Computed values

Task: estimate the optB88-vdW//r2SCAN+rVV10 result for the reaction O-H* + HfCp2Me2 → O-Hf(C5H5)2Me* + CH4 (HfCp2Me2 = bis(cyclopentadienyl)dimethylhafnium) at a full inhibitor layer of aniline (bound by aniline + OH* → C6H6N* + H2O; 4.2 per nm²), less one molecule per cell, on amorphous HfO2 with 6.7 OH/nm² (surface cell area 1.19 nm²) (remark: not checked against measurements; a surface atom is drawn up, over an unknown barrier; one patch of a glass that a learned potential made).
Answer: reaction energy before product desorption, relative to the separated reactants -0.92 eV and overall reaction energy, separated reactants to separated products -0.98 eV

Q: What does rev-vdW-DF2 give for the rearrangement of Ti(NH3)I4* into Ti(NH2)(HI)I3* on the N/Ti termination of TiN(100) (remark: this method puts whole depositions too far uphill; a pose with a barely broken bond is lower)?
A: The ΔE_rxn (species adsorbed separately) is 2.17 eV.

Q: What does r2SCAN+rVV10 give for the reaction AcOH → C2H4O2* (in which the surface's Si-Si bond parts; AcOH = acetic acid) on Si(100) (2×1) reconstructed surface with every dimer atom capped by one H (surface cell area 1.18 nm²) (remark: not checked against measurements)?
A: The reaction energy from the separated reactants to the adsorbed products, with the surface annealed is -0.66 eV.

Q: What does rev-vdW-DF2 give for the reaction Ni(CO)3* → Ni(CO)2* + CO* on Al/Ni-terminated NiAl(110) precovered with 5.3 Al(CH3) per nm² (0.94 nm² cell) (remark: this method puts whole depositions too far uphill)?
A: The ΔE_rxn (species adsorbed separately) is -0.77 eV.

Q: What does PBE0-D3(BJ) on r2SCAN+rVV10 geometries give for the reaction Si-N + H2O → Si-OH + H-N of one molecule with one Si-N bond in a-Hf2Si2O5N2 (at one Si–N bond (1.69 Å) chosen for its low-lying transition state, where the attacked Si has 3 O and 1 N neighbors and the leaving N has 1 Si and 3 Hf, at 95°, 97° and 138° to the bond) (remark: the same calculation in r2SCAN+rVV10 missed its lab check on reaction energies; a learned potential made the glass; other bonds change too; the search is unsure in glasses with a metal; the attacked bond doesn't fully break)?
A: The reaction energy relative to the gas-phase molecule and the pristine glass (negative = exothermic) is -0.57 eV.

Task: estimate the rev-vdW-DF2 result for the Nb(CH3)3Cl2 + SiH3 → Nb(CH3)3Cl + SiH3Cl reaction with all species adsorbed on Si-terminated NbSi2(10-12) (remark: this method puts whole depositions too far uphill).
Answer: ΔE_rxn (species adsorbed separately) 0.00 eV

Q: What does RPBE//rev-vdW-DF2 give for the surface reaction Ta(CH2)(CH3)2Cl2_ads → Ta(CH3)2Cl2_ads + CH2_ads on TaSi2(10-12), Si termination (remark: this method puts whole depositions too far uphill; the surface itself rearranges)?
A: The ΔE_rxn (species adsorbed separately) is -0.02 eV.

Q: What does rev-vdW-DF2 give for *CH3C(CH2)NH2 → *CH2C(CH2)NH2 + *H on NiSi2(111) (Si-terminated) (remark: not checked against measurements)?
A: The ΔE_rxn (species adsorbed separately) is -0.27 eV.

Task: estimate the rev-vdW-DF2 result for the reaction Ta(NH3)Br3* → Ta(HBr)(NH2)Br2* on N-terminated ε-TaN(10-11) (remark: this method puts whole depositions too far uphill).
Answer: ΔE_rxn (species adsorbed separately) 1.46 eV

Task: estimate the r2SCAN+rVV10 result for the reaction triazole → C2H2N3* + H* (by C-H scission; triazole = 1,2,4-triazole) on bare Ru(0001) (1.01 nm² cell) (remark: not checked against measurements).
Answer: reaction energy from the separated reactants to the adsorbed products, with the surface annealed -2.35 eV

Q: What does rev-vdW-DF2 give for splitting of chemisorbed CH3O into adsorbed HCHO and a hydrogen adatom on Al-terminated θ-CuAl2(001) (remark: not checked against measurements)?
A: The ΔE_rxn (species adsorbed separately) is 0.16 eV.

Q: What does rev-vdW-DF2//r2SCAN+rVV10 give for the reaction BuSH → SH* + C4H9* (BuSH = butanethiol) on bare Cu(100) surface (surface cell area 1.01 nm²) (remark: not checked against measurements)?
A: The reaction energy from the separated reactants to the adsorbed products, with the surface annealed is -1.22 eV.